SCAN run on half-Heusler ZrRuTe finished: calculated smallest direct gap = 1.094 eV